{"compound": "monoclinic Cs₂NbCl₂F₄", "space_group": "C2/m", "method": "r²SCAN+rVV10", "minimum Nb–F interatomic distance [Å]": 1.97, "minimum Nb–Cl interatomic distance [Å]": 2.47, "minimum Cs–F interatomic distance [Å]": 3.11}
{"compound": "SrY2Mg", "space_group": "P4mm", "method": "r2SCAN", "minimum Y–Mg interatomic distance [Å]": 3.30, "minimum Y–Y interatomic distance [Å]": 3.55, "minimum Sr–Mg interatomic distance [Å]": 3.61}
{"compound": "orthorhombic LaAg₅Al₇", "space_group": "Imm2", "method": "r2SCAN", "minimum Ag–Al interatomic distance [Å]": 2.64, "minimum Al–Al interatomic distance [Å]": 2.65, "minimum Ag–Ag interatomic distance [Å]": 2.73, "minimum La–Al interatomic distance [Å]": 3.24}
{"compound": "CuCrRuO6", "space_group": "Cc", "method": "r²SCAN+U", "minimum Cr–O interatomic distance [Å]": 1.78, "minimum Ru–O interatomic distance [Å]": 1.84, "minimum Cu–O interatomic distance [Å]": 1.97}
{"compound": "monoclinic C₂H₃KN₄O₄", "space_group": "P2₁/c", "method": "r²SCAN+rVV10", "minimum N–H interatomic distance [Å]": 1.01, "minimum O–N interatomic distance [Å]": 1.24, "minimum C–N interatomic distance [Å]": 1.29, "minimum K–O interatomic distance [Å]": 2.77}
{"compound": "hexagonal HoMn₆Ge₆", "space_group": "P6/mmm", "method": "r2SCAN", "minimum Mn–Ge interatomic distance [Å]": 2.51, "minimum Ge–Ge interatomic distance [Å]": 2.54, "minimum Ho–Ge interatomic distance [Å]": 2.80}
{"compound": "Pd3Cu2Au3", "space_group": "Pmmm", "method": "r2SCAN", "minimum Pd–Cu interatomic distance [Å]": 2.74, "minimum Pd–Au interatomic distance [Å]": 2.75}
{"compound": "KBiBeF6", "space_group": "P21/m", "method": "r2SCAN", "minimum Be–F interatomic distance [Å]": 1.54, "minimum Bi–F interatomic distance [Å]": 2.31, "minimum K–F interatomic distance [Å]": 2.75}
{"compound": "C16H11N3O2", "space_group": "P-1", "method": "r²SCAN+rVV10", "minimum C–H interatomic distance [Å]": 1.08, "minimum C–O interatomic distance [Å]": 1.21, "minimum N–N interatomic distance [Å]": 1.26, "minimum C–C interatomic distance [Å]": 1.33, "minimum C–N interatomic distance [Å]": 1.40}
{"compound": "hexagonal Ba₃Ga₂Al₃", "space_group": "P6₃/mmc", "method": "r2SCAN", "minimum Ga–Al interatomic distance [Å]": 2.69, "minimum Ba–Ga interatomic distance [Å]": 3.42}
{"compound": "ErOs2Si2", "space_group": "I4/mmm", "method": "r2SCAN", "minimum Os–Si interatomic distance [Å]": 2.38, "minimum Er–Os interatomic distance [Å]": 3.16}
{"compound": "La6P2Te3Se", "space_group": "C2/m", "method": "r²SCAN+rVV10", "minimum La–P interatomic distance [Å]": 2.93, "minimum La–Se interatomic distance [Å]": 3.05, "minimum La–Te interatomic distance [Å]": 3.22}
{"compound": "Sr2IrZn", "space_group": "Amm2", "method": "r2SCAN", "minimum Ir–Zn interatomic distance [Å]": 2.48, "minimum Sr–Ir interatomic distance [Å]": 3.13, "minimum Sr–Zn interatomic distance [Å]": 3.13}
{"compound": "Y4CoZn3", "space_group": "P4/mmm", "method": "r2SCAN", "minimum Y–Co interatomic distance [Å]": 2.98, "minimum Y–Zn interatomic distance [Å]": 3.07}
{"compound": "NaSrPt6B2", "space_group": "P6/mmm", "method": "r2SCAN", "minimum Pt–B interatomic distance [Å]": 2.18, "minimum Na–Sr interatomic distance [Å]": 2.81}
{"compound": "tetragonal Ag₂MgInTe₄", "space_group": "I-4", "method": "r²SCAN+rVV10", "minimum Ag–Te interatomic distance [Å]": 2.75, "minimum Mg–Te interatomic distance [Å]": 2.78, "minimum In–Te interatomic distance [Å]": 2.80}